Simulation summary

DFT (r2SCAN) run on Pt₂ScSi (112) in Cmcm, no. 63 finished: electron work function = 4.57 eV
DFT (r2SCAN) run on SmPt2Si2 in P4/nmm, (102) surface finished: electron work function = 4.29 eV